Calculated properties

With DFT-r2SCAN, we obtain for LiPd2Sb(110) in Fm-3m (9.0 Å film) a D(E) averaged from about 0.2 eV below to about 0.2 eV above E_F of 0.480 states/eV per atom.